First-principles data

With PET-OMat-S (machine-learned potential), we obtain for monoclinic ordered MgS₀.₇₅Te₀.₂₅ (Cm) a bulk modulus B of 48 GPa.
With SevenNet-l3i5 (machine-learned potential), we obtain for trigonal YAlSi₂ (P3̄m1) a bulk modulus B of 81 GPa.